Simulation summary

## 4H-carborundum, Be_C, 4H polytype, C k site, charge state +4, off-site Be resembling an interstitial-vacancy pair, free-carrier scattering neglected, directionally averaged
PBEsol (partly with r2SCAN force constants) + T-matrix and Boltzmann transport results
remark: the same calculation in r2SCAN missed its lab check on dopants that give free carriers; the defect's scattering is probably a little low; from a small supercell, whose images affect the defect strongly
threshold defect concentration (lowering the lattice thermal conductivity at 300 K by 10%): 3e+18 cm⁻³
threshold defect concentration (lowering the lattice thermal conductivity at 300 K by 50%): 5.5e+19 cm⁻³